First-principles data

* diamond-cubic Ge (Fd-3m), interstitial Ti, at the measured lattice, charge +1, spin 3/2, about Td symmetry: hybrid DFT (HSE06) N↑ − N↓ summed over all Ge atoms 1.11 electrons, N↑ − N↓ summed over all Ti atoms 1.89 electrons
* monoclinic zirconium oxide (#14), pair made of zirconium-site germanium and zirconium-site germanium, q = -1, S = 1/2, approximately C1 symmetry: hybrid DFT (HSE06) (remark: this charge is never the stable one) N↑ − N↓ summed over all Ge atoms 0.49 electrons, N↑ − N↓ summed over all O atoms 0.47 electrons, N↑ − N↓ summed over all Zr atoms 0.04 electrons